Calculated properties

Crystal & Method & Remark & Result \\
\hline
amorphous Ge$_{0.4}$Se$_{0.32}$Si$_{0.28}$ & r2SCAN with HSE06's shift & a learned potential made the glass; this method failed a lab check: Tauc gap, between like materials & calculated Tauc optical gap 0.927 eV \\
amorphous Si$_{0.88}$Na$_{0.12}$O$_{1.82}$ & r2SCAN with HSE06's shift & a learned potential made the glass & calculated Tauc optical gap 7.159 eV; index of refraction at 633 nm 1.468 \\
amorphous Sn$_{0.44}$In$_{0.21}$Ga$_{0.18}$Al$_{0.17}$O$_{1.72}$ & r2SCAN with HSE06's shift & a learned potential made the glass & calculated Tauc optical gap 2.674 eV; index of refraction at 633 nm 1.974 \\
amorphous Se$_{0.88}$P$_{0.12}$ & r2SCAN with HSE06's shift & a learned potential made the glass; this method failed a lab check: Tauc gap, between like materials & calculated Tauc optical gap 1.525 eV \\
amorphous Si$_{0.66}$Ba$_{0.34}$O$_{1.66}$ & r2SCAN with HSE06's shift & a learned potential made the glass & calculated Tauc optical gap 6.232 eV; index of refraction at 633 nm 1.624 \\
amorphous Hf52Ta48 oxide & r2SCAN with HSE06's shift & a learned potential made the glass & calculated Tauc optical gap 4.702 eV; index of refraction at 633 nm 2.143 \\
amorphous Al$_{0.76}$Si$_{0.24}$O$_{1.62}$ & r2SCAN with HSE06's shift & a learned potential made the glass & calculated Tauc optical gap 5.829 eV; index of refraction at 633 nm 1.644 \\
amorphous In$_{0.35}$Sn$_{0.27}$Ge$_{0.23}$Zn$_{0.15}$O$_{1.68}$ & r2SCAN with HSE06's shift & a learned potential made the glass & calculated Tauc optical gap 2.344 eV; index of refraction at 633 nm 2.019 \\
amorphous Si$_{0.75}$P$_{0.14}$Al$_{0.11}$O$_{2.02}$ & r2SCAN with HSE06's shift & a learned potential made the glass & calculated Tauc optical gap 7.580 eV; index of refraction at 633 nm 1.474 \\
amorphous silicon yttrium oxynitride (Y/(Si+Y) = 0.1, N/(N+O) = 0.63) & r2SCAN with HSE06's shift & a learned potential made the glass & calculated Tauc optical gap 4.537 eV; index of refraction at 633 nm 1.872 \\
amorphous Ge$_{0.5}$Se$_{0.27}$Te$_{0.18}$Sb$_{0.05}$ & r2SCAN with HSE06's shift & a learned potential made the glass; this method failed a lab check: Tauc gap, between like materials & calculated Tauc optical gap 0.564 eV \\
amorphous Ga30As21Se49 & r2SCAN with HSE06's shift & a learned potential made the glass; this method failed a lab check: Tauc gap, between like materials & calculated Tauc optical gap 1.606 eV \\
amorphous Ti64Ge36 oxide & r2SCAN with HSE06's shift & a learned potential made the glass & calculated Tauc optical gap 4.269 eV; index of refraction at 633 nm 2.126 \\
amorphous Se$_{0.45}$Sb$_{0.3}$As$_{0.18}$Ge$_{0.07}$ & r2SCAN with HSE06's shift & a learned potential made the glass; this method failed a lab check: Tauc gap, between like materials & calculated Tauc optical gap 1.052 eV \\
amorphous InWO$_{x}$ (In:W = 84:16) & r2SCAN with HSE06's shift & a learned potential made the glass & calculated Tauc optical gap 3.026 eV; index of refraction at 633 nm 2.116 \\
amorphous Se$_{0.8}$Te$_{0.14}$Sb$_{0.06}$ & r2SCAN with HSE06's shift & a learned potential made the glass; this method failed a lab check: Tauc gap, between like materials & calculated Tauc optical gap 1.014 eV \\